Cr1 Mo3 S4 Se4 (#156) (+1.6% [11-20] uniaxial strain, lateral dimensions fixed) was studied in rVV10, where its energy relative to the unstrained cell equals 2.589 meV/atom and its uniaxial stress, positive in tension equals 2.656 GPa. Within DFT-LDA, Mo1 O6 W1 (#38) (+0.8% equibiaxial strain in (001)) (remark: doubtful: it includes the strain energy of another functional's geometry) is found to have an energy relative to the unstrained cell of 3.364 meV/atom. Mo1 Te4 W1 (#187) (+1.6% equibiaxial strain in (0001)) was studied in DFT-LDA, where its energy relative to the unstrained cell equals 5.882 meV/atom and its mean in-plane stress, positive in tension equals 2.575 GPa. Within GFN1-xTB (tight binding), Al2 As1 P1 (#156) ([1-100]–[0001] shear strain: +2.4%) is found to have an energy relative to the unstrained cell of 1.023 meV/atom and a shear stress of 0.635 GPa. Within MACE-MPA-0 (machine-learned potential), Ag9CuIn2Sn4 (Cm) (+3% uniaxial strain along [100], other dimensions held) is found to have an energy relative to the unstrained cell of 3.617 meV/atom and a uniaxial stress, positive in tension of 1.793 GPa. 6H-SiC (+2% biaxial (10-10) strain at constant perpendicular cell length) was studied in PET-OMat-S (machine-learned potential), where its energy relative to the unstrained cell equals 13.73 meV/atom and its mean in-plane stress, positive in tension equals 10.03 GPa. Within PBE+D3(BJ), Hg2 S1 Se1 (#156) (+1.2% equibiaxial strain in (0001)) is found to have an energy relative to the unstrained cell of 1.787 meV/atom and a mean in-plane stress, positive in tension of 0.903 GPa. Within PBE+D3(BJ), Hf1 S4 Ti1 (#10) ([010]–[001] shear strain: +0.75%) is found to have an energy relative to the unstrained cell of 0.207 meV/atom and a shear stress of 0.455 GPa. Within GGA-PBEsol, Al1 Ga2 In1 Se6 (#146) (+0.8% equibiaxial strain in (0001)) is found to have an energy relative to the unstrained cell of 1.207 meV/atom and a mean in-plane stress, positive in tension of 1.150 GPa. Within r2SCAN+D3(BJ), tetragonal perovskite BaTiO3 (+2.4% equibiaxial strain in (100)) is found to have an energy relative to the unstrained cell of 9.997 meV/atom and a mean in-plane stress, positive in tension of 4.872 GPa. Within GGA-PBEsol, MgSc2S4 thiospinel (-3% equibiaxial strain in (001)) is found to have an energy relative to the unstrained cell of 9.165 meV/atom and a mean in-plane stress, positive in tension of -2.325 GPa. Within DFT-LDA, Si3H (P-3m1) (-1% biaxial strain in the (0001) plane) is found to have an energy relative to the unstrained cell of 2.191 meV/atom and a mean in-plane stress, positive in tension of -2.063 GPa.